Formula & System & Method & Result \\
\hline
CH$_3$C(O)$_2$CHC(CH)O* on Mo(110) & - & rev-vdW-DF2 & net Bader charge on the adsorbate -2.62 e; work function change on adsorption (one adsorbate per 1.12 nm²) -0.45 eV; highest harmonic wavenumber of the adsorbate 3044 cm-1 \\
Ru(CH$_2$CHCHCH)(CO)$_3$* on Ru(0001) & - & rev-vdW-DF2 & net Bader charge on the adsorbate -1.29 e; work function change on adsorption (one adsorbate per 1.59 nm²) -0.11 eV; highest harmonic wavenumber of the adsorbate 3110 cm-1 \\
tBuNHNH2 adsorbed on α-cristobalite SiO2(101) with 4.9 single silanols per nm² & coverage 0.61 per nm², intact & r2SCAN+rVV10 & net Bader charge on the adsorbate 0.13 e; vacuum level shift on adsorption -0.76 eV \\